DFT results

We ran r²SCAN with HSE06 band edges on IrO2 on Ge(001) (remark: this method failed a lab check: a barrier's change between two nitrides or other such compounds on Si or Ge) and found that its Schottky barrier height for electrons is 0.759 eV and its Schottky barrier height for holes is -0.107 eV. We ran r²SCAN+rVV10 with HSE06 band edges on Fm-3m TiC(100) on F-43m CdSe(100) (remark: this method failed a lab check: a barrier's change between two metals on one substrate) and found that its Schottky barrier height for electrons is 0.571 eV and its Schottky barrier height for holes is 0.820 eV. When Cu(110) on a Te(10-10) substrate is calculated with r²SCAN+rVV10 with HSE06 band edges (remark: this method failed a lab check: a barrier's change between two metals on one substrate), the Schottky barrier height for electrons is 0.0758 eV and the Schottky barrier height for holes is 0.336 eV. When monolayer PdSe2 on HfTe2 is calculated with r²SCAN+rVV10 with HSE06 band edges (remark: this method failed a lab check: a barrier's change between two contacts, against spectra), the Schottky barrier height for electrons is 1.17 eV and the Schottky barrier height for holes is 1.07 eV.